Calculated properties

* baddeleyite (ZrO$_2$), complex of substitutional niobium on the zirconium site and an oxygen interstitial, ground-state configuration in each charge state: HSE (remark: not checked against measurements) relaxation volume (charge -2, Fermi level at the valence band top) -1.0 Å³, relaxation volume (charge -2, Fermi level at the conduction band bottom) 0.2 Å³
* rutile GeO$_2$, complex of substitutional aluminum on the germanium site and substitutional arsenic on the germanium site, charge 0, atom: As with 6 O at 1.80 to 1.87 Å, part of the defect: r²SCAN Bader charge of As (ground state) 2.79 e
* aqueous conversion of [Zr(C7H4O3)(H2O)6]²⁺ (square antiprismatic, singlet, ligand bound by 1 carboxyl O and 1 phenolic O) to [Zr(C7H5O3)(OH)(H2O)4]²⁺ (pentagonal bipyramidal, singlet, ligand bound by 1 carboxyl O and 1 phenolic O, protonated at carboxyl O), balanced by liquid water; ligand, in any protonation state: salicylate: PBE0-D3(BJ)/SMD//B3LYP-D4 with no outer waters (remark: not checked against measurements) standard Gibbs energy change at 25 °C -10.8 kJ/mol
* amorphous Si3N4 with 4.3 F and 4.3 NH per nm², surface Si atom (bonded to 3 N, and to C of the adsorbate; 2.2 Å below the adsorbate-free surface's top heavy atom) beside reacted CO (inserted into a surface Si-N bond), coverage 0.86 per nm²: r2SCAN+rVV10 (remark: one small patch, and a learned potential made the glass; the surface is metastable, as it has a lower form; other products may be lower) shortest bond length Si-N 1.70 Å, longest bond length Si-N 1.72 Å, bond length Si-C (to the adsorbate) 1.90 Å
* hydroxylated rutile SnO$_2$(110) with terminal OH groups at 4.7 per nm² and bridging OH groups at 4.7 per nm², Al atom (in C2H6Al; bonded to 2 C, and to 2 O of the surface) of the adsorbed product of the step O-H* + AlMe3 → O-AlMe2* + CH4, coverage 0.78 × 10¹⁴ cm⁻²: HSE06 ΔSCF on r2SCAN+rVV10 geometries (remark: not checked against measurements; the product may have lower forms) core-level Al 2p3/2 binding-energy shift (relative to Al bonded to 3 C in gaseous AlMe3) -1.11 eV
* amorphous In-Ga-O with In:Ga = 1:5, O atom (bonded to 1 In and 2 Ga; 2.82 Å from the defect) at interstitial H (charge -1; as H on metal; nearest metals Ga at 1.6 Å, Ga at 2.3 Å, Ga at 2.4 Å, Ga at 2.9 Å and In at 3.2 Å): HSE06 on r2SCAN geometries (remark: such values missed their lab check; a learned potential made the glass; usually not the lowest form at this charge) quadrupole coupling C_Q of ¹⁷O 6.20 MHz
* non-crystalline HfO$_2$ carrying 6.7 fluorine atoms per nm² of surface, C atom (bonded to 3 H and C; one of 2 alike) of intact adsorbed acetylacetone (enol), coverage 0.84 × 10¹⁴ cm⁻²: HSE06 ΔSCF on r2SCAN+rVV10 geometries (remark: its lab check passed, but had no case like this; one small patch, and a learned potential made the glass; the surface is metastable, as it has a lower form) core-level C 1s binding energy (from the vacuum level of the adsorbate-free surface, calibrated to one measured line) 291.56 eV
* single P adatom on the Ru(0001) surface: r2SCAN+rVV10 distance to the nearest Ru atom (at its lowest site) 2.28 Å, height above the clean surface's outermost atom (at its lowest site) 1.61 Å, Bader charge (at its lowest site) -0.17 e, magnitude of its Hirshfeld spin moment (at its lowest site) 0.00 μB, energy in the hcp hollow less that in the fcc hollow -0.310 eV
* amorphous SiO2 with 4.1 OH per nm², band of the Hf-O stretch of OH bonded to Hf (mixed with the motion of the slab's own bonds; the lower in wavenumber of 2 such; one mode per cell) at the reacting site after the step O-H* + O-Hf(OH)3* → (O)2Hf(OH)2* + H2O (earlier: HfCl4 binds at O-H and loses Cl as HCl, then H2O replaces the grafted group's Cl with OH, releasing HCl (three times)), 1.5 nm² cell: r2SCAN+rVV10 (remark: one small patch, and a learned potential made the glass; the product may have lower forms) mean length of the stretching bonds 1.978 Å, Cartesian force constant between the bond's two atoms (along the bond) 17.4 eV/Å²
* Si2 Ti1 (Cmcm, orthorhombic), interstitial iodine diffusion, at the rate-limiting saddle point for three-dimensional migration, I adjacent to 2 Ti and 5 Si, host Si shifted off the lattice sites, while at equilibrium I replaces one Si and pushes it out: r²SCAN shortest I-Ti distance 2.40 Å, shortest I-Si distance 2.44 Å, distance of I from the nearest ideal Si site (a vacated one) 1.56 Å, length of I's hop 2.45 Å
* BN (F-43m), Mg on B's site next to interstitial H, charge -1, spin 1/2, about C3v symmetry, nucleus: H with 3 B at 1.61 Å, 1 Mg at 1.67 Å and 3 N at 1.83 Å, part of the defect and with the most spin: HSE (remark: this charge is never the stable one) isotropic ¹H hyperfine coupling a 1333 MHz, axial ¹H hyperfine coupling b (A∥ = a + 2b) 1.63 MHz, net spin on the atom (in its Voronoi cell) 0.510 electrons, net s spin on the atom (in its PAW sphere) 0.333 electrons, net p spin on the atom (in its PAW sphere) 0.003 electrons
* product complex of the gas-phase ligand exchange MoO2I2 + Al(N(CH3)2)3 → MoO2(N(CH3)2)I + Al(N(CH3)2)2I, 2S+1 = 1: ωB97X-D3(BJ) Mo-I distance (bond that the reaction breaks) 4.23 Å, Mo-I Mayer bond order (bond that the reaction breaks) 0.00, Al-N distance (bond that the reaction breaks) 4.43 Å, Al-N Mayer bond order (bond that the reaction breaks) 0.00, Mo-N distance (bond that the reaction forms) 1.90 Å, Mo-N Mayer bond order (bond that the reaction forms) 1.16
* a bilayer of ZrSSe (S-Zr-Se from the bottom) on HfSe2 sliding from AbC AbC to AbC BcA stacking, sites lettered from the bottom, anions in capitals, strained to a common lattice: DFT-LDA (remark: not checked against measurements; rough, as the gap is nearly or fully closed; the LDA lacks long-range dispersion) interlayer binding energy (in AbC AbC stacking) 13.24 meV/Å²
* V_O with added F near the a-ZrO$_2$/a-Al$_2$O$_3$ interface, depth in a-ZrO$_2$ = 0.6 Å, relative to interface 1: HSE (remark: one site in one model; a lower structure may be missing; not checked against measurements) passivation reaction energy (negative if exothermic) exchanging atoms with F2 molecules (Fermi level at mid-gap of amorphous ZrO2) -3.94 eV, passivation reaction energy (negative if exothermic) from HF, releasing 1/2 H2 (Fermi level at mid-gap of amorphous ZrO2) -1.04 eV
* a single Pt adatom on Zr(0001): RPBE (remark: the same calculation in r2SCAN+rVV10 missed its lab check on metal adatoms; the program warned about an electronic state; the slab's magnetism may be an artefact) adsorption energy from the free atom (negative if bound) -6.692 eV
* reaction dmap* → CH3N(CH2)CH2CH(CH3)O* + H* on Al/Cu-terminated θ-CuAl2(101), dmap: 1-dimethylamino-2-propoxide: optB88-vdW//rev-vdW-DF2 (remark: the same calculation in rev-vdW-DF2 missed its lab check) activation barrier from the adsorbed reactant 1.79 eV
* Al/Nb co-doped tetragonal HfO$_2$ (P42/nmc) with 6.25% Al and 6.25% Nb on the cation sites, epitaxially strained to the (001) plane of the polar phase at +2% biaxial strain, in its own lowest-energy orientation, single Hf$_{28}$Al$_2$Nb$_2$O$_{64}$ SQS: r2SCAN+rVV10 (remark: the tetragonal cell is distorted, and is tetragonal only on average) mean bond length of Nb 1.992 Å
* gaseous Mg(SiMe3)2, name: bis(trimethylsilyl)magnesium: binary-encounter-Bethe (BEB) theory on G0W0 levels//ωB97X-D3(BJ) (remark: not checked against measurements) total electron-impact ionization cross section at 50 eV 30.9 Å², total electron-impact ionization cross section at 70 eV 31.3 Å², total electron-impact ionization cross section at 100 eV 29.4 Å², total electron-impact ionization cross section at 200 eV 22.1 Å², total electron-impact ionization cross section at 500 eV 12.4 Å², total electron-impact ionization cross section at 1000 eV 7.42 Å²
* HfZrO4 (Pc), S on O's site, on the O site with 2 Hf + 2 Zr neighbours at a mean 2.19 Å, net spin 1 μB at charge +5 and 0 μB at charge +4, in a metastable form at charge +4: r²SCAN (remark: it has rearranged away from the named sites; one charge is never the lowest (negative U); an unsure charge correction; one vibration describes it poorly; a lower structure may be missing; from an extrapolated curve; such values missed their lab check) Huang Rhys factor (charge +5, from the geometry of charge +4) 38
* adsorbate-free NiAl(110), ordered monolayer of the phosphonic acid C11H26NO3P (R-PO(OH)2 → RPO3H* + ½ H2, R = 11-aminoundecyl), surface density 3.46 molecules per nm², 2 in each cell: BEEF-vdW on rev-vdW-DF2 geometries (remark: not checked against measurements) reaction energy per molecule (from the uncoated surface and the gas, negative if favourable) -2.84 eV, work function of the uncoated surface 4.91 eV
* Mo1 Si2 (I4/mmm, tetragonal), interstitial boron diffusion, at the energy maximum along the 3D migration pathway, 4 Si and 2 Mo around B, host Si pushed off regular sites: r²SCAN vibrational energy ħω of B in the fixed host (lower of two modes across the path) 53 meV, vibrational energy ħω of B in the fixed host (higher of two modes across the path) 84 meV
* near-interfacial oxygen vacancy in the GeO$_2$/Ge(001) system, 1.9 Å into the amorphous GeO2 from interface 1, total charge 0, reaction: Ge-Ge + HF → Ge-F + H-Ge: r2SCAN+rVV10 (remark: one path at one site in one model; an end point may not be fully relaxed; the products have a lower arrangement; not checked against measurements) energy of the final state relative to the neutral site alone and HF in the gas -0.03 eV
* 4-layer stack of WSi2N4 in AbBcBbA BcCaCcB AbBcBbA BcCaCcB stacking, site letters run upward through the stack, cations lowercase and anions uppercase: rev-vdW-DF2 (remark: not checked against measurements; this method probably binds layers somewhat too strongly) interlayer binding energy (per interface) 23.63 meV/Å²
* hydroxylated alpha-Al$_2$O$_3$ (0001) carrying 15.3 × 10¹⁴ bridging OH/cm², band of the bend of OH bonded to two Al (the 3rd highest in wavenumber of 3 such; 2 modes per cell) at the reacting site after the step Ru(dmbd)(CO)3 → Ru(dmbd)(CO)2* + CO (dmbd = 2,3-dimethylbutadiene), slab model with a cell area of 1.4 nm²: GGA-PBEsol (remark: such values missed their lab check in r2SCAN+rVV10; the product may have lower forms; less sure, as it couples to atoms that were held) harmonic wavenumber (intensity-weighted mean) 745 cm-1
* bare Mo(110), band of the symmetric Mo-N stretch of N bonded to two C and two Mo (mixed with the motion of the slab's own bonds; one mode per cell) at the reacting site after the step SiMe3(NMe2) → SiMe3* + NMe2*, 1.1 nm² cell: GGA-PBEsol (remark: not checked against measurements; the product may have lower forms) infrared intensity (per cell, field normal to the surface) 0.8 km/mol
* hydrolysis of the Si–O bond in SiF$_3$-OTi(OH)$_3$ (titanium silicate cluster model) by water in aqueous solution, pure water, 3 explicit water molecules added, via the associative pathway: ωB97M-V/SMD//B3LYP-D4 (remark: this method missed its lab check; the vibrations don't confirm a saddle; includes the metal's uptake of water; the metal may hold too few waters; forms with a further bridge, which can be much lower, were left out) electronic energy of the third transition state relative to the separated reactants (Si-O breaks) -23.4 kJ/mol
* a-InGaZnO (In:Ga:Zn = 1:3:6), Zn atom (bonded to 4 O; 1.99 Å from the defect) at an O vacancy (charge 0; the missing O was bonded to 1 Ga and 3 Zn; nearest metals Zn at 1.5 Å, Ga at 1.6 Å, Zn at 2.0 Å, Zn at 2.7 Å and Zn at 3.5 Å): LAK on r2SCAN geometries (remark: such values missed their lab check; a learned potential made the glass) quadrupole coupling C_Q of ⁶⁷Zn -11.0 MHz
* 16-formula-unit cell of α-PbO$_2$-phase TiO$_2$ containing 1 Ga and 1 Sb in place of Ti atoms, most stable arrangement identified, cell fully relaxed at 0 GPa: HSE06 on r2SCAN+rVV10 geometries (remark: the same calculation in r2SCAN+rVV10 missed its lab check; these methods wrongly put other TiO2 phases below rutile; the α-PbO2-type cell's phonons weren't tested) energy relative to the rutile phase 4.5 meV per formula unit
* bulk solid phase of LiF (Fm-3m), etch reaction LiF(s) + CF3COOH(g) → Li(CF3COO)(g) + HF(g): rev-vdW-DF2//r2SCAN+rVV10 (remark: only r2SCAN+rVV10 has a lab check's verdict) overall reaction energy per atom removed 2.16 eV
* a-InGaZnO (In:Ga:Zn = 2:1:1), Ga atom (bonded to 5 O at 1.89 to 2.02 Å), defect-free quenched configuration #8: r2SCAN with semicore states (remark: such values missed their lab check; a learned potential made the glass) quadrupole coupling C_Q of ⁷¹Ga 17.9 MHz
* a-InGaZnO (In:Ga:Zn = 5:1:6), H atom (neighbours Zn at 1.58 Å (which has 3 O), In at 2.24 Å (3 O); nearest O at 2.40 and 2.73 Å) at an O vacancy with one H 3.7 Å away (charge -1; as H on metal; the missing O was bonded to 2 In and 2 Zn; the metals nearest to the vacant site are Zn at 1.8 Å, In at 2.0 Å, Zn at 2.3 Å, In at 2.7 Å and In at 3.4 Å): LAK on r2SCAN geometries (remark: such values missed their lab check, which had only other elements; a learned potential made the glass; it may ionize in a larger cell; metals trap two of the electrons, and in HSE06 such forms are almost never as stable as charge +1) quadrupole coupling C_Q of ²H 0.060 MHz, field-gradient asymmetry η 0.31
* zinc-blende GaAs (F-43m, cubic), complex of an arsenic-on-gallium antisite defect and a gallium-on-arsenic antisite defect, charge -1, spin 1/2, about C3v symmetry, nucleus: Ga with 1 Ga at 2.39 Å and 3 As at 2.47 to 2.50 Å, 4.63 Å from the atom with the most spin, mean of 3 alike: PBEsol on HSE06 geometries (remark: this charge is never the stable one; rough, as it's sensitive to the k-mesh; the isotropic part lacks core polarization) isotropic ⁶⁹Ga hyperfine coupling a -8.55 MHz, axial ⁶⁹Ga hyperfine coupling b (A∥ = a + 2b) 0.50 MHz